With r2SCAN, we obtain for SrZrGeO5 (C2/c) a length of lattice vector a of 6.986 Å, a cell length b of 9.364 Å and a cell parameter along the c axis of 7.526 Å.
With r2SCAN+rVV10, we obtain for Se substituting for Bi (site 2 of 2) in SrBi2O4 (C2/m) (1 in 8) a length of lattice vector a of 19.07 Å, a cell length b of 4.345 Å, a cell parameter along the c axis of 6.092 Å, a mean dopant-site bond length (CN = 4) of 1.918 Å and a relative change in volume per atom of 0.850 %.
Calculations on a W-on-Hf substitution in HfNi2Si2 (I4/mmm) (site fraction 1/9) with r2SCAN yield a length of lattice vector a of 3.696 Å, a cell parameter along the c axis of 9.672 Å, a mean dopant-site bond length (CN = 16) of 2.930 Å and a relative change in volume per atom of -1.030 %.
With r2SCAN, we obtain for Co substituting for Pd in PdIn (Pm-3m) (1 in 16) a length of lattice vector a of 3.262 Å, a mean dopant-site bond length (CN = 8) of 2.805 Å and a relative change in volume per atom of -0.467 %.
With r2SCAN, we obtain for a Pt-on-Pd substitution (site 1 of 3) in Ca2Pd4Ga3Si (P-4m2) (25% Pt doping) a length of lattice vector a of 4.301 Å, a cell parameter along the c axis of 10.03 Å, a mean dopant-site bond length (CN = 4) of 2.507 Å and a relative change in volume per atom of 0.831 %.
Calculations on As substituting for N in Y3NO3 (R-3m) (1 in 4) with r2SCAN yield a length of lattice vector a of 6.838 Å, a cell parameter along the c axis of 16.94 Å, a mean dopant-site bond length (CN = 4) of 2.678 Å and a relative change in volume per atom of 3.834 %.
Calculations on V2Ir3Al (P4/mmm) with r2SCAN yield a length of lattice vector a of 2.801 Å and a cell parameter along the c axis of 10.40 Å.
With HSE06, we obtain for Te substituting for Br (site 1 of 2) in Cs4AuBr3 (Cmmm) (1 in 12) a length of lattice vector a of 10.50 Å, a cell length b of 14.79 Å, a cell parameter along the c axis of 5.242 Å, a mean dopant-site bond length (CN = 6) of 3.826 Å and a relative change in volume per atom of 1.391 %.